{"compound": "bare TiN(100) versus amorphous SiO2 with 4.1 OH per nm²", "system": "initial uptake of MoCl5 after the inhibitor 3-hexyne (100 Pa; a layer with a one-molecule gap in each cell wherever it stays), precursor at 10 Pa", "method": "transition-state theory on rev-vdW-DF2//r2SCAN+rVV10 (no better than guessing on published processes)", "remark": "this method missed its lab check on sticking probabilities; first steps on ideal surfaces, not a film's selectivity; one patch of a glass that a learned potential made; the slab has a lower form; this approach missed its lab check on selectivity; uptake on SiO2 may be too low; uptake on TiN(100) is rough", "decimal log of the ratio of uptake rates on TiN(100) and on SiO2 at 250 °C": 2.0, "decimal log of the ratio of uptake rates on TiN(100) and on SiO2 at 400 °C": 2.5, "decimal log of the ratio of uptake rates on TiN(100) and on SiO2 at 550 °C": 2.8}